Calculated properties

Q: What does r²SCAN+rVV10 give for one H atom on free-standing monolayer h-BN with a single B vacancy (at the transition state for passing through) (remark: the top is no saddle, but the path's highest minimum)?
A: The calculated E_LUMO − E_HOMO at Γ (71 sheet atoms per periodic cell) is 1.51 eV.

Q: What does HSE06-D3(BJ) on r²SCAN+rVV10 geometries give for one selenium atom on free-standing monolayer hexagonal BN with a Stone–Wales defect (the relaxed defect's two sides differ, and one is called the upper, where it lands from above) (remark: bonds of the sheet break open; the atom heals the defect)?
A: The calculated E_LUMO − E_HOMO at Γ (72 sheet atoms per periodic cell) is 3.94 eV.

Q: What does HSE06-D3(BJ) on r²SCAN+rVV10 geometries give for a single silicon atom on a suspended single-layer 1H-WS2 membrane with one sulfur atom missing from its upper side (at the transition state for passing through) (remark: bonds of the sheet break open)?
A: The calculated E_LUMO − E_HOMO at Γ (80 sheet atoms per periodic cell) is 0.92 eV.

Q: What does HSE06-D3(BJ) on r²SCAN+rVV10 geometries give for one H2 molecule on free-standing monolayer 1H-MoS2 with a vacancy of one Mo and three of its S neighbours (cut from the upper face) (chemisorbed) (remark: the defect has reconstructed, with an atom moved to another site; one such state, which may not be the lowest)?
A: The calculated E_LUMO − E_HOMO at Γ (77 sheet atoms per periodic cell) is 1.37 eV.